First-principles data

BaPrMn2O5 (space group #123) | r2SCAN+U | E_f -2.78 eV per atom
Ba2AgScO4 (space group #123), at 300 kelvin | DFT-r2SCAN | third- to second-order force ratio F3/F2 in percent at classical thermal displacements 17 | 4ph percentage of the scattering rate of heat-carrying modes 11 | tunnelling contribution as a percentage of thermal conductivity 8
Au3SbS3 (space group #161), p-type conduction | HSE06+SOC | max. power factor/τ (T = 300 K) 4.1 ×10¹⁰ W/(m K² s) | max. power factor/τ (T = 600 K) 13 ×10¹⁰ W/(m K² s) | max. power factor/τ (T = 900 K) 19 ×10¹⁰ W/(m K² s)
PbSe2 (space group #140) | HSE06+SOC | carrier concentration n = p in the undoped material at 300 K 7.6e+18 cm⁻³ | carrier concentration n = p in the undoped material at 600 K 1.5e+19 cm⁻³ | carrier concentration n = p in the undoped material at 900 K 2.9e+19 cm⁻³